| crystal | space group | system | functional | remark | result |
|---|---|---|---|---|---|
| Pt$_2$Si | I4/mmm | suspended (101)-oriented film, 0.66 nm in thickness,, 6 atomic layers, both faces Pt-terminated and cut 0.82 Å above the next Si layer | PBEsol on rescaled r²SCAN geometries | this method missed its lab check on elements' work functions | workfunction ϕ 5.00 eV |
| surface formed by adsorbing 7.1 O per nm² on clean NiSi(010) (Miller indices in the Pnma cell whose shortest axis is b) | - | 1.13 nm² cell | r²SCAN+rVV10 | a rebuilt layer, which a real surface needn't reach; the starting surface has a lower form | vacuum level relative to the Fermi level 5.49 eV; work function change relative to the unmodified surface 0.71 eV |
| aluminum (100) surface, bare before adsorption, with 6.3 × 10¹⁴ I atoms/cm² adsorbed | - | 1.27 nm² cell | RPBE//r²SCAN+rVV10 | a rebuilt layer, which a real surface needn't reach; r2SCAN+rVV10 missed its lab check on level shifts | vacuum level relative to the Fermi level 5.01 eV; work function change relative to the unmodified surface 0.77 eV |
| Ti | P63/mmc | free-standing 3.94 nm thick (0001) film, 17 atomic layers | RPBE on rescaled r²SCAN geometries | this method missed its lab check on elements' work functions | workfunction ϕ 3.98 eV |
| AsTa | I4$_1$md | suspended (001)-oriented film, 1.17 nm in thickness,, 8 atomic layers, unlike faces with the top one Ta-terminated, with 8.4 O atoms/nm² adsorbed in an ordered layer on the top face | RPBE on rescaled r²SCAN geometries | this method missed its lab check on elements' work functions | work function Φ averaged over both faces 4.97 eV |
| CoSi | P2$_1$3 | suspended (111)-oriented film, 0.76 nm in thickness,, 12 atomic layers, unlike faces with the top one Co-terminated and cut 0.71 Å above the next Si layer, with 3 Cl atoms/nm² adsorbed in an ordered layer on the top face | DFT (r2SCAN) | this method missed its lab check on elements' work functions; magnetic here, unlike the bulk, perhaps spuriously | work function Φ averaged over both faces 5.06 eV |
| AlNb$_3$ | Pm$\bar{3}$n | suspended (100)-oriented film, 0.2 nm in thickness,, 1 atomic layer, both faces Al/Nb-terminated | PBEsol on rescaled r²SCAN geometries | this method missed its lab check on elements' work functions | workfunction ϕ 4.39 eV |
| Al$_3$Sc | Pm$\bar{3}$m | suspended (111)-oriented film, 3.07 nm in thickness,, 13 atomic layers, with 3.5 F atoms/nm² adsorbed in an ordered layer on the top face | PBEsol on rescaled r²SCAN geometries | this method missed its lab check on elements' work functions | work function Φ averaged over both faces 4.36 eV |
| AlCu$_3$ | Pmmn | isolated [100] wire in vacuum, 0.47 nm in diameter,, with the a axis shorter than b, 6 atoms per repeat, as Al2Cu4 | PBEsol on rescaled r²SCAN geometries | this method missed its lab check on elements' work functions | workfunction ϕ 4.00 eV |
| ZrN (100) surface, bare before adsorption, with 4.8 × 10¹⁴ F atoms/cm² adsorbed | - | 0.84 nm² cell | RPBE//r²SCAN+rVV10 | - | vacuum level relative to the Fermi level 5.08 eV; work function change relative to the unmodified surface 2.96 eV |
| an adlayer of MeCp on Ir(100) | - | 1.86 nm² cell | rev-vdW-DF2 | a forced packing, past saturation | Φ at 3.2 adsorbates per nm² 3.60 eV; average QTAIM (Bader) charge per adsorbate at 3.2 nm⁻² -0.33 e |
| tungsten (110) surface, bare before adsorption, with 3.5 × 10¹⁴ N atoms/cm² adsorbed | - | 0.85 nm² cell | rev-vdW-DF2//r²SCAN+rVV10 | r2SCAN+rVV10 missed its lab check on level shifts | vacuum level relative to the Fermi level 5.23 eV; work function change relative to the unmodified surface 0.23 eV |
| Ni | Fm$\bar{3}$m | isolated [100] wire in vacuum, 1 nm in diameter,, 26 atoms per repeat | r²SCAN on rescaled PBEsol geometries | this method missed its lab check on elements' work functions | workfunction ϕ 4.42 eV |
| an adlayer of N(CH3)2 on Al-terminated D023-ZrAl3(110) | - | 1.47 nm² cell | rev-vdW-DF2 | the surface itself rearranges; may be far too high, as forms that rebuild the surface were set aside | Φ at 6.8 adsorbates per nm² 3.10 eV; average QTAIM (Bader) charge per adsorbate at 6.8 nm⁻² -0.90 e |
| AlOs | Pm$\bar{3}$m | suspended (111)-oriented film, 3.03 nm in thickness,, 35 atomic layers, both faces Al-terminated | RPBE on rescaled r²SCAN geometries | this method missed its lab check on elements' work functions | workfunction ϕ 4.62 eV |
| adlayer of iPr-amd on Al-terminated NiAl(100) | - | 1.49 nm² cell, iPr-amd: N,N'-diisopropylacetamidinate | rev-vdW-DF2 | - | Φ at 0.7 adsorbates per nm² 3.36 eV; average QTAIM (Bader) charge per adsorbate at 0.7 nm⁻² -1.09 e; Φ at 1.3 adsorbates per nm² 2.81 eV; average QTAIM (Bader) charge per adsorbate at 1.3 nm⁻² -1.12 e; Φ at 2.0 adsorbates per nm² 2.46 eV; average QTAIM (Bader) charge per adsorbate at 2.0 nm⁻² -1.12 e |
| CoSi$_2$ | Fm$\bar{3}$m | suspended (110)-oriented film, 1.13 nm in thickness,, 6 atomic layers, with 5 Cl atoms/nm² adsorbed in an ordered layer on the top face | PBEsol on rescaled r²SCAN geometries | this method missed its lab check on elements' work functions | work function Φ averaged over both faces 4.92 eV |
| molybdenum (211) surface, bare before adsorption, with 16.5 × 10¹⁴ Br atoms/cm² adsorbed | - | 0.97 nm² cell | rev-vdW-DF2//r²SCAN+rVV10 | a rebuilt layer, which a real surface needn't reach; r2SCAN+rVV10 missed its lab check on level shifts; r2SCAN+rVV10's magnetism here may be an artefact | vacuum level relative to the Fermi level 5.53 eV; work function change relative to the unmodified surface 1.18 eV |
| rhodium (100) surface, bare before adsorption, with 13.9 × 10¹⁴ Br atoms/cm² adsorbed | - | 1.15 nm² cell | rev-vdW-DF2//r²SCAN+rVV10 | a rebuilt layer, which a real surface needn't reach; its electronic state is in doubt; r2SCAN+rVV10 missed its lab check on level shifts | vacuum level relative to the Fermi level 5.64 eV; work function change relative to the unmodified surface 0.26 eV |
| C$_2$H$_5$ adsorbates on θ-CuAl$_2$(101) with Al/Cu termination | - | 1.41 nm² cell | rev-vdW-DF2 | - | Φ at 7.1 adsorbates per nm² 3.96 eV; average QTAIM (Bader) charge per adsorbate at 7.1 nm⁻² -0.66 e |
| gold (100) surface, bare before adsorption, with 3.0 × 10¹⁴ Cl atoms/cm² adsorbed | - | 1.34 nm² cell | rev-vdW-DF2//r²SCAN+rVV10 | r2SCAN+rVV10 missed its lab check on level shifts | vacuum level relative to the Fermi level 5.91 eV; work function change relative to the unmodified surface 0.61 eV |
| Nb | Im-3m | free-standing 1.82 nm thick (111) film, 19 atomic layers | PBEsol on rescaled r²SCAN geometries | this method missed its lab check on elements' work functions | workfunction ϕ 3.91 eV |
| Ru$_2$Si | Pnma | isolated [010] wire in vacuum, 0.79 nm in diameter,, 15 atoms per repeat, as Ru10Si5 | DFT (r2SCAN) | this method missed its lab check on elements' work functions; magnetic here, unlike the bulk, perhaps spuriously | workfunction ϕ 4.48 eV |
| MoP | P$\bar{6}$m2 | isolated [0001] wire in vacuum, 2.05 nm in diameter,, 73 atoms per repeat, as Mo37P36 | DFT (r2SCAN) | this method missed its lab check on elements' work functions; magnetic here, unlike the bulk, perhaps spuriously | workfunction ϕ 4.38 eV |